DFT results

[CCSD(T) with measured sublimation enthalpies] reaction Mo(PhMe)2(g) + 3 NH3(g) → Mo(s) + 11/2 C2H4(g) + 3 HCN(g): heat of reaction at 298 K (ΔH) = 5.83 eV
[ωB97M-V with measured sublimation enthalpies] reaction Ru(Me-amd)2(CO)2(g) + 4 O2(g) → Ru(s) + 4 CO2(g) + 4 HCN(g) + 2 CO(g) + 7 H2(g), Me-amd: N,N'-dimethylacetamidinate (remark: this method missed its lab check): heat of reaction at 298 K (ΔH) = -9.86 eV
[CCSD(T) with measured sublimation enthalpies] the reaction Rh(C2H4)2(acac)(g) + 3 Zn(C2H5)2(g) → Rh(s) + 3 Zn(g) + 19/2 C2H4(g) + 2 CO(g) + 7/2 H2(g), acac: acetylacetonate: heat of reaction at 298 K (ΔH) = 8.61 eV
[ωB97M(2) with measured sublimation enthalpies and rev-vdW-DF2's formation energy of the solid] reaction NiCp(NO)(g) + 2 SiH3N(CH3)2(g) → NiSi2(s) + 2 CH3NCH2(g) + 2 C2H2(g) + CO(g) + 9/2 H2(g) + 1/2 N2(g) (remark: the same calculation in ωB97M-V missed its lab check): heat of reaction at 298 K (ΔH) = 4.07 eV
[ωB97M-V with measured sublimation enthalpies] reaction Ir(acac)3(g) + 9 HCOOH(g) → Ir(s) + 24 CO(g) + 39/2 H2(g), acac: acetylacetonate (remark: this method missed its lab check): heat of reaction at 298 K (ΔH) = 20.17 eV
[ωB97M-V with measured sublimation enthalpies and rev-vdW-DF2's formation energy of the solid] reaction 2 Ni(CH2CHCH2)Cp(g) + SiCl4(g) + 8/5 H2(g) → Ni2Si(s) + 16/5 CpH(g) + 4 HCl(g) (remark: this method missed its lab check): heat of reaction at 298 K (ΔH) = -0.38 eV
[ωB97M-V with measured sublimation enthalpies and rev-vdW-DF2's formation energy of the solid] the reaction Ta(CH3)3Cl2(g) + 3/2 Si2H6(g) → TaSi2(s) + SiCl2(g) + 3 H2(g) + 3 CH4(g) (remark: this method missed its lab check): heat of reaction at 298 K (ΔH) = -3.26 eV
[CCSD(T) with measured sublimation enthalpies and rev-vdW-DF2's formation energy of the solid] reaction 2 RuH2(PF3)4(g) + 3 SiHCl3(g) + H2(g) → Ru2Si3(s) + 8 PF3(g) + 9 HCl(g): heat of reaction at 298 K (ΔH) = 7.93 eV
[ωB97M-V with measured sublimation enthalpies and rev-vdW-DF2's formation energy of the solid] NbCl₅(g) + 13/2 SiH₃Cl(g) → NbSi₂(s) + 5/4 SiCl₄(g) + 13/4 SiH₂Cl₂(g) + 13/2 H₂(g) (remark: this method missed its lab check): heat of reaction at 298 K (ΔH) = -4.06 eV
[ωB97M(2) with measured sublimation enthalpies] reaction Co(CH₂CHCH₂)(CO)₃(g) + 1/2 H₂(g) → Co(s) + 3/2 C₂H₄(g) + 3 CO(g), per Co atom deposited (remark: the same calculation in ωB97M-V missed its lab check): heat of reaction at 298 K (ΔH) = 3.97 eV
[ωB97M-V with measured sublimation enthalpies and rev-vdW-DF2's formation energy of the solid] reaction CoH(PF3)4(g) + SiH4(g) → CoSi(s) + 4 PF3(g) + 5/2 H2(g) (remark: this method missed its lab check): heat of reaction at 298 K (ΔH) = -0.56 eV
[CCSD(T) with measured sublimation enthalpies and rev-vdW-DF2's formation energy of the solid] the reaction Pt(CH3)3Cp(g) + SiH4(g) → PtSi(s) + CpH(g) + 3/2 C2H4(g) + 3 H2(g): heat of reaction at 298 K (ΔH) = -1.77 eV
[ωB97M-V with measured sublimation enthalpies and rev-vdW-DF2's formation energy of the solid] reaction CoCp(CO)2(g) + 3 SiH2Cl2(g) → CoSi2(s) + SiCl2(g) + 5/2 C2H2(g) + 2 CO(g) + H2(g) + 4 HCl(g) (remark: this method missed its lab check): heat of reaction at 298 K (ΔH) = 7.58 eV